When InBN2 (R3m, rhombohedral) is calculated with PBE, the directional harmonic mean hole mass ⟨1/m_h*⟩⁻¹ is 0.346 m₀. When Ge5SSe2Te2 (P1, triclinic) (Cm-ordered, unlike-pair fraction 40%) is calculated with PBEsol, the energy per atom referenced to the Cm-ordered phase with 0% unlike pairs is 2.686 meV atom⁻¹. When Co4B3 (C2/c, monoclinic) (uniaxially strained by +0.5% along [100]) is calculated with PBEsol, the net spin moment is 0.13 μ_B/atom. We ran PBEsol on RuCu4 (R-3m, rhombohedral) and found that its volume per atom is 11.9 A^3/atom.